## GaBaGeH (Cm, monoclinic), La replacing Ba (LaBa), doped with 25% lanthanum and biaxially strained by +4.5% in the (11-20) plane
GGA-PBE results
unit-cell parameter a: 7.917 Å
cell length b: 4.257 Å
cell length c: 5.465 Å
average distance from the dopant site to its 3 nearest neighbors: 2.386 Å
atomic volume change ΔΩ/Ω_0: -1.308 %

## La, (0001) film, about 9 Å thick
GGA-PBE results
unit-cell parameter a: 3.771 Å
⟨d_NN⟩: 3.645 Å
distance between the outermost atomic planes: 5.846 Å